Task: estimate the PBEsol result for tetragonal WCrN [P4/nmm, tetragonal].
Answer: ΔHf -0.28 eV/atom

Task: estimate the r2SCAN result for Mg3Cd2Zn3S8 [Cmm2].
Answer: ΔHf -1.18 eV/atom

Experimentally, TiO (phase not stated) has a formation enthalpy of -518.4 kJ/mol (298 K).
Task: estimate the PBEsol result for hexagonal titanium monoxide [P6_3/mmc, hexagonal].
Answer: ΔHf -2.59 eV/atom

Task: estimate the PBEsol result for tetragonal Pb2HfNbO6 [P4mm, tetragonal].
Answer: ΔHf -2.34 eV/atom

Task: estimate the r2SCAN result for orthorhombic Al3P2As [Imm2, orthorhombic] (remark: doubtful: it includes the strain energy of another functional's geometry).
Answer: ΔHf -0.71 eV/atom

Task: estimate the PBE+U result for tetragonal BaSr2Cr2O7 [I4/mmm, tetragonal].
Answer: ΔHf -2.66 eV/atom

Q: What does PBEsol give for orthorhombic SrPbTi2O6 [Amm2, orthorhombic]?
A: The ΔHf is -2.84 eV/atom.

Q: What does PET-OMat-S (machine-learned potential) give for hexagonal ThCu2 [P6/mmm, hexagonal]?
A: The ΔHf is -0.20 eV/atom.